gas-phase reaction Al(C2H5)3 → Al(C2H5)2 + C2H5 / r2SCAN-D4//PBE0-D3(BJ) (remark: not checked against measurements) / molar reaction enthalpy at 298 K 290.0 kJ/mol
gas-phase dissociation RhCp(CO)(PH3) → RhCp(PH3) + CO / PBE0-D3(BJ)//ωB97X-D3(BJ) (remark: not checked against measurements; a ground state's spin is unsure) / ΔE_diss(0 K) 2.49 eV